formula, symmetry, system, functional, remark, result
CoSi₂, Fm3̄m, diffusion of interstitial Fe, PBEsol on r²SCAN geometries, not checked against measurements, E_m (3D) 3.07 eV; highest saddle-point energy along the Fe diffusion path relative to bulk Fe 2.09 eV
amorphous InGaZnO₄ cooled from the melt at 270 K/ps, -, "H atom (neighbours Zn at 1.72 Å (which has 3 O), Zn at 1.73 Å (3 O); nearest O at 2.54 and 2.77 Å) at an O vacancy holding one H (charge 0; as H on metal; the missing O was bonded to 1 In, 1 Ga and 2 Zn; nearest metals Ga at 1.8 Å, Zn at 1.9 Å, Zn at 2.2 Å, In at 2.4 Å and Zn at 3.4 Å)", LAK on r²SCAN geometries, not checked against measurements; a learned potential made the glass; it may ionize in a larger cell; this form is never the stable one in HSE06, isotropic hyperfine constant A_iso of ¹H 103 MHz; ¹H hyperfine coupling tensor principal component (smallest in magnitude) 99.0 MHz; principal hyperfine parameter A_ii of ¹H (second largest in magnitude) 101 MHz; principal ¹H hyperfine coupling constant of greatest magnitude 110 MHz
hexagonal BN, -, "H–O complex (Hᵢ–O_N), at the measured lattice, charge 0, atom: O with 3 B at 1.43 to 1.72 Å, part of the defect", DFT-r2SCAN, -, ground-state q_Bader(O) -1.60 e
a-Ga-Zn-O (cation ratio Ga:Zn = 5:1), -, "O atom (bonded to 2 Ga and 1 Zn; 3.02 Å from the defect) at interstitial H (charge +1; as a hydroxyl; nearest metals Ga at 2.3 Å, Ga at 2.4 Å, Ga at 2.6 Å, Zn at 2.6 Å and Ga at 3.1 Å)", DFT-r2SCAN, "such values missed their lab check; a learned potential made the glass; the sign means little, as η is near 1", ¹⁷O NMR quadrupolar coupling parameter C_Q 5.12 MHz; electric field gradient asymmetry parameter 0.92
Al2O3 on GaN(0001), -, Ga atom (bonded to 1 O at 1.85 Å and 2 N at 1.90 to 1.91 Å; 2.3 Å from the defect's centre; 0.6 Å into the GaN from the interface at the Ga face (0001) of GaN) at an N vacancy with added F (charge +2; 1.3 Å into the GaN from the interface at the Ga face (0001) of GaN) in a stack, HSE06 ΔSCF, atoms' shifts narrowly missed their lab check; one small model of the interface; the glass has partly ordered, shift in the gallium 2p core-electron binding energy from its mean inside the pristine GaN 2.07 eV
W, Pm3̄n, "A15 structure, in tension along [100], other stresses relaxed", RPBE, past the first instability in r2SCAN, true tensile stress at 15% strain 38.8 GPa; true tensile stress at 17.5% strain 40.9 GPa; true tensile stress at 20% strain 42.5 GPa; true tensile stress at 22.5% strain 43.5 GPa; true tensile stress at 25% strain 44.1 GPa; true tensile stress at 27.5% strain 44.5 GPa
TiSi₂, Cmcm, "In atom occupying a Si lattice site (InSi), the lowest of the inequivalent sites, rich limits set by the pure elements or spontaneous vacancies, ignoring other compounds", optB86b-vdW on r²SCAN geometries, not checked against measurements, "solution energy of In under Ti-rich conditions, relative to bulk In 0.47 eV; solution energy of In under Si-rich conditions, relative to bulk In 1.31 eV"
α-quartz SiO2, P3221, "S on O's site next to interstitial H, net spin 1 μB at charge 0 and 0 μB at charge -1, in a metastable form at charge -1", DD-r²SCAN, one charge is never the lowest (negative U), configuration-coordinate difference ΔQ between the q = 0 and q = -1 equilibrium geometries 4.30 amu^½ Å; maximum ionic displacement between the 0 and -1 charge states 0.68 angstrom